compound, case, functional, result
"copper (110) (clean starting surface, added nitrogen coverage 16.7 nm⁻²)", "recoil ejection of N from the surface, 6.146 eV N recoil perpendicular to and away from the surface, site 0.05 Å below the outermost atom, 4 N–Cu surface bonds, cell area 0.72 nm², 0 K, one run", r²SCAN molecular dynamics, net upward shift of the nitrogen atom 6.02 fs into the trajectory 0.54 angstrom; net upward shift of the nitrogen atom 12.94 fs into the trajectory 1.07 angstrom; net upward shift of the nitrogen atom 20.2 fs into the trajectory 1.51 angstrom; net upward shift of the nitrogen atom 32.44 fs into the trajectory 2.03 angstrom; net upward shift of the nitrogen atom 48.85 fs into the trajectory 2.52 angstrom; net upward shift of the nitrogen atom 71.31 fs into the trajectory 3.02 angstrom
"initially bare cubic TaN(100), then modified (added O: 5.2 per nm²)", "recoil ejection of N from the surface, 10.39 eV N recoil perpendicular to and away from the surface, site 0.81 Å below the outermost atom, 3 N–Ta surface bonds, cell area 0.77 nm², 0 K, one run", r²SCAN molecular dynamics, net upward shift of the nitrogen atom 4.62 fs into the trajectory 0.54 angstrom; net upward shift of the nitrogen atom 9.91 fs into the trajectory 1.07 angstrom; net upward shift of the nitrogen atom 15.34 fs into the trajectory 1.50 angstrom; net upward shift of the nitrogen atom 23.05 fs into the trajectory 2.01 angstrom; net upward shift of the nitrogen atom 33.39 fs into the trajectory 2.57 angstrom; net upward shift of the nitrogen atom 43.34 fs into the trajectory 3.00 angstrom
"molybdenum (110) (clean starting surface, added nitrogen coverage 1.2 nm⁻²)", "recoil ejection of N from the surface, 6.955 eV primary knock-on atom N in the topmost position, 4 N–Mo bonds to the slab, directed along the normal toward vacuum, 0.84 nm² cell, 0 K, one simulation", r²SCAN molecular dynamics, net upward shift of the nitrogen atom 5.74 fs into the trajectory 0.53 angstrom; net upward shift of the nitrogen atom 13.21 fs into the trajectory 1.06 angstrom; net upward shift of the nitrogen atom 25.07 fs into the trajectory 1.57 angstrom; net upward shift of the nitrogen atom 41.5 fs into the trajectory 2.07 angstrom; net upward shift of the nitrogen atom 61.15 fs into the trajectory 2.53 angstrom